Crystal & System & Method & Remark & Result \\
\hline
bare (100)-oriented copper surface & ordered monolayer of the phosphonic acid C18H39O3P (R-PO(OH)2 → RPO3H* + ½ H2, R = octadecyl) & r²SCAN+rVV10 on rev-vdW-DF2 geometries & this kind of calculation missed its lab check; at one density or more, a proton has passed between the heads, so the equation gives their average form & packing density with the lowest energy per molecule (out of 3.94, 4.51 and 5.26) 4.51 molecules/nm² \\
pristine α-Al₂O₃(0001) & ordered monolayer of the amine C4H11N (R-NH2 → RNH2*, R = butyl) & optB88-vdW on rev-vdW-DF2 geometries & this kind of calculation missed its lab check & packing density with the lowest energy per molecule (out of 2.56, 3.41 and 5.11) 2.56 molecules/nm² \\
bare monoclinic HfO2(001) & ordered monolayer of the amine C4H11N (R-NH2 → RNH2*, R = butyl) & optB88-vdW on rev-vdW-DF2 geometries & this kind of calculation missed its lab check; at one density or more, includes a rearrangement of the surface & packing density with the lowest energy per molecule (out of 2.53 and 3.79) 2.53 molecules/nm² \\
clean (111) facet of Cu₂O & ordered monolayer of the thiol C6H6S (R-SH → RS* + H*, R = phenyl, H* on a surface anion) & r²SCAN+rVV10 on rev-vdW-DF2 geometries & this kind of calculation missed its lab check; a non-stoichiometric surface may be more stable; at one density or more, the molecules pull a cation off the surface, and may etch it; at one density or more, includes a rearrangement of the surface & packing density with the lowest energy per molecule (out of 3.23 and 4.84) 3.23 molecules/nm² \\